Simulation summary

CrVCo4Al2 (R-3m) was studied in r²SCAN, where its mean density of states in a window of roughly ±0.2 eV centred on E<sub>F</sub> equals 0.412 states/eV per atom, its spin polarisation near the Fermi level equals 99.56 % and its maximum spin magnetic moment on a single atom equals 2.156 μ_B.